DFT results

Compound	Symmetry	Case	Method	Remark	Result
Al2AsIn2PSb2	Pmm2	uniaxially strained by -4.5% along [100]	DFT (PBE)	-	cell parameter a 4.107 angstrom; b 4.383 angstrom; cell parameter along the c axis 12.54 angstrom; crystal density 4.655 g/cm³; ⟨d_NN⟩ 2.562 angstrom; minimum first-shell coordination distance d_min of In 2.622 angstrom
Fe5HgO8	I-4m2	-	r2SCAN meta-GGA	-	magnetic moment 0.30 μB per atom
delta-TiH2	Fm-3m	+2.4% uniaxial strain along [111]	DFT (PBEsol)	without LO-TO splitting	highest Γ-point phonon frequency 1340 cm⁻¹
MoS2 (molybdenum disulfide)	-	nanosheet, uniaxial Δa/a_0 = -0.5%, with a the shortest lattice vector	DFT (PBE)	doubtful	orientationally averaged effective hole mass (harmonic average) 0.568 m₀